Calculated properties

[ωB97M-V/SMD//B3LYP-D4 with no outer waters] [Mg(C6H6O7)(H2O)3] in water, octahedral, singlet, ligand bound by 1 alcohol OH and 2 carboxyl O, protonated at carboxyl O and coordinated alcohol O; ligand, in any protonation state: citrate: lowest Wiberg bond order from Mg to the ligand's carboxyl O = 0.10, highest Wiberg bond order from Mg to the ligand's carboxyl O = 0.11, Wiberg bond order from Mg to the ligand's alcohol OH = 0.07, Wiberg bond order from Mg to water = 0.09